Computed values

Within GGA-PBEsol, Si substituting for P in CdSnPSb in R3m (1 in 7) is found to have a computed E$_{LUMO}$ − E$_{HOMO}$ of 0.000 eV.
Within LDA, the (110) surface of beta1-NiZn in P4/mmm (5.7 Å film) is found to have a N(E) within ~0.2 eV of E$_F$ of 0.515 states/eV per atom.
Within GGA-PBEsol, monoclinic Ge$_4$BiSb$_3$Te$_{10}$ in Pm, #6 is found to have an E$_{form}$ of -0.08 eV per atom.
The (001) facet of monoclinic titanium orthosilicate (TiSiO$_4$) in P2$_1$, #4 (4.8 Å film) was studied in GGA-PBEsol, where its E$_{vac}$ − E$_{VBM}$ equals 6.28 eV.